r2SCAN+rVV10 run on Ba4Te3F2 in C2/m finished: compression modulus = 36 GPa
r²SCAN run on trigonal Tl2GeF6 in P-3m1 finished: mean atoms-in-molecules (AIM) charge on Tl = 0.92 e, mean atoms-in-molecules (AIM) charge on Ge = 2.78 e, mean atoms-in-molecules (AIM) charge on F = -0.77 e
r²SCAN run on YSc3Au4 in R-3m finished: heat of formation = -0.86 eV atom⁻¹
r²SCAN run on orthorhombic Zn5Pt2Ca in Immm finished: principal EFG component Vzz at the Ca site = 4.07 ×10²¹ V/m², asymmetry parameter η of the Ca EFG tensor = 0.07, unsigned quadrupole coupling constant (QCC) of Ca = 4.01 MHz, frequency of the uppermost Ca NQR line = 0.859 MHz
HSE run on triclinic PtLi5O4 in P-1 finished: theoretical energy gap = 1.51 eV
r²SCAN run on hexagonal CuTmSi in P63/mmc finished: compression modulus = 106 GPa
r²SCAN run on monoclinic SrSO3 in P21/m finished: C44 = 25.0 GPa, C55 = 33.3 GPa, C66 = 42.6 GPa, C15 = 10.3 GPa, C25 = 1.7 GPa, C35 = 17.6 GPa
r²SCAN run on tetragonal Pt7VGe2 in I4/mmm (remark: metallic, and in good metals electrons carry most of the heat) finished: B/G ratio = 3.02, longitudinal elastic wave velocity (vl) = 4.34 km s⁻¹, shear sound velocity = 2.08 km s⁻¹, vm = 2.34 km s⁻¹, TD = 277 K, amorphous limit of the lattice thermal conductivity = 0.75 W m⁻¹ K⁻¹
r²SCAN run on monoclinic NbGdO4 in P2/c finished: mean local plus induced spin moment per Gd atom = 7 Bohr magnetons
r²SCAN run on tetragonal InRu2Si in P4/mmm finished: unsigned quadrupole coupling constant (QCC) of In = 14.1 MHz, frequency of the uppermost In NQR line = 2.35 MHz, principal EFG component Vzz at the Si site = -0.96 ×10²¹ V/m², asymmetry parameter η of the Si EFG tensor = 0.00
r²SCAN run on rhombohedral U3RhCs2O12 in R-3m finished: mean Cs Bader volume = 39.8 Å^3, mean Rh Bader volume = 10.7 Å^3, mean U Bader volume = 14.3 Å^3, mean O Bader volume = 15.7 Å^3
r²SCAN run on tetragonal Ir3MnCa2Si4 in P-4m2 finished: largest on-site spin moment (sphere-integrated) = 3.11 Bohr magnetons